formula; case; functional; remark; result
pristine (10-10) facet of β-phase Si3N4; "surface Si atom (bonded to 3 N, and to O of the adsorbate; 0.4 Å above the adsorbate-free surface's top heavy atom; one of 2 alike) beside intact adsorbed O3, surface concentration Γ = 0.76 nm⁻²"; r2SCAN ΔSCF on r2SCAN+rVV10 geometries; "its lab check passed, but had no case like this; a bond of the surface opens"; "Si 2p3/2 binding energy (referenced to the vacuum level of the adsorbate-free surface, calibrated to one measured line) 107.74 eV; silicon 2p3/2 core-electron binding energy shift (ΔCEBE) from the same level in the substrate 0.35 eV; initial-state contribution to the Si 2p3/2 core-level shift relative to the substrate peak 0.09 eV; Si 2p3/2 core-level shift from the substrate line (final-state part only) 0.26 eV"
bare Si(100), with buckled dimers (p(2×2)); "surface Si atom (bonded to H and 3 Si; 0.2 Å below the adsorbate-free surface's top heavy atom) beside reacted SiH2(NHtBu)2 (split into C8H21N2Si (on Si) and H (on Si)), coverage 0.42 per nm²"; PBEsol ΔSCF on r2SCAN+rVV10 geometries; "its lab check passed, but had no case like this; other products may be lower"; "Si 2p3/2 binding energy (referenced to the vacuum level of the adsorbate-free surface, calibrated to one measured line) 104.19 eV; silicon 2p3/2 core-electron binding energy shift (ΔCEBE) from the same level in the substrate -0.15 eV"